DFT results

RbCu2H3Se2O10 in C2/m by r2SCAN shifted to the HSE06 gap -> refractive index n (λ → ∞) 1.71, optical dielectric constant 2.94, index of refraction at 589 nm 1.74, optical birefringence (λ → ∞) 0.076, double refraction for 589 nm light 0.083, V_d 42